DFT results

Sr3Cu2Al7 in R-3m | r²SCAN (remark: metallic, and in good metals electrons carry most of the heat) | bulk over shear modulus 1.36 | longitudinal sound speed 5.68 km/s | transverse sound speed 3.46 km/s | mean sound speed 3.82 km/s | Debye temperature 414 K | minimum lattice thermal conductivity 0.93 W/(m K)
Sc3Pd12Zn in P4/mmm | r²SCAN | states at the Fermi level 0.71 per eV per atom
Cs2SrUSe4 in P2/m | HSE06 | theoretical band gap 2.38 eV
ZrNbBi in I4/mmm | r²SCAN | states at Fermi level with spin-orbit coupling 0.53 per eV per atom
V5W3O20 in P-1 | HSE06 | theoretical least direct gap 1.89 eV | theoretical band gap with spin-orbit coupling 1.84 eV
ordered YGe0.75Si0.25 in Pmm2 | r²SCAN | permittivity at 633 nm (ε1) 7.0 | permittivity at 633 nm (ε2) 12
BaMg3TiN4 in Cm | r2SCAN + SOC | valence spin splitting 8 meV | conduction spin splitting 16 meV
FePd6In in P4/mmm | r²SCAN | plasma frequency 4.65 eV | rms Fermi velocity 4.69 ×10⁵ m/s | resistivity times mean free path 13.3 ×10⁻¹⁶ Ω m² | lowest plasma frequency 4.44 eV | highest plasma frequency 4.76 eV | resistivity times mean free path along best axis 12.7 ×10⁻¹⁶ Ω m²
In2V3Cl8 in C2/m | r2SCAN+U+rVV10 | nearest neighbours (V–Cl) 2.47 Å | nearest neighbours (In–Cl) 2.92 Å
AgAu3Zn8 in Fmmm | r²SCAN | nearest neighbours (Au–Zn) 2.61 Å | nearest neighbours (Ag–Zn) 2.63 Å
half-Heusler ZrNiSn in F-43m, 119Sn Mössbauer resonance | r²SCAN | isomer shift against CaSnO3 or SnO2 (Sn) 1.52 mm/s | quadrupole splitting (Sn) 0.00 mm/s
PrAg2Si2 in I4/mmm | r²SCAN | formation energy -0.47 eV per atom
La6TeSe2S3 in C2/m | r2SCAN+rVV10 | mean Bader charge (La) 1.53 e | mean Bader charge (Te) -1.38 e | mean Bader charge (Se) -1.46 e | mean Bader charge (S) -1.63 e
Sc6RuSn2 in P-62m | r²SCAN | net spin moment (with spin-orbit coupling) 1.01 μB per formula unit
RuAsP in Pmn2_1 | r2SCAN shifted to the HSE06 gap | refractive index at long wavelengths 4.07 | electronic permittivity 16.6 | refractive index at 589 nm 4.96 | birefringence at long wavelengths 0.461 | birefringence at 589 nm 0.817 | onset of direct absorption at 1 per μm 1.55 eV
ordered Mg1.5Zn1.5In4 in Immm | r²SCAN | absorption of a small sphere in water (400 to 700 nm) 6.0 μm²/μm³ | absorption of a small sphere in water (700 to 1350 nm) 1.5 μm²/μm³
CdReO4Br in C2/m | r²SCAN | electron density of states mass 6.3 m_e | effective density of conduction states at 300 K 4e+20 per cm³ | distance to the next conduction band 0.11 eV | hole mass 3.6 m_e | hole density of states mass 5.5 m_e | effective density of valence states at 300 K 3.2e+20 per cm³
Cu2MnGaSe4 in I-4 | r²SCAN | volume 22.1 Å³ per atom
Mg7Ga5Sn in Imm2 | r²SCAN | mean Bader charge (Mg) 1.25 e | mean Bader charge (Ga) -1.54 e | mean Bader charge (Sn) -1.08 e
Na2MnS3 in C2/m | r²SCAN | largest spin moment within a sphere 3.05 μB
Dy2RuB6 in Pbam | r²SCAN | plasma frequency 1.64 eV | rms Fermi velocity 3.58 ×10⁵ m/s | resistivity times mean free path 71.0 ×10⁻¹⁶ Ω m² | lowest plasma frequency 1.20 eV | highest plasma frequency 1.84 eV | resistivity times mean free path along best axis 58.4 ×10⁻¹⁶ Ω m²
FeV(PO4)2 in P1 | r2SCAN+U | shear modulus 29.4 GPa | Young's modulus 82.7 GPa | Poisson ratio 0.41 | density 3.42 g/cm³ | hydrostatic bulk modulus 145 GPa | universal anisotropy index 15
Sc2PtSi in Amm2 | r²SCAN | resistivity times mean free path along worst axis 77.6 ×10⁻¹⁶ Ω m²
Ca3RuO6 in P2_1/c | r²SCAN | electrons per atom (filled shells, Ru 4d) 5.4 | band centre from the Fermi level (filled shells, Ru 4d) -4.85 eV | electrons per atom (filled shells, O 2p) 5.1 | band centre from the Fermi level (filled shells, O 2p) -2.51 eV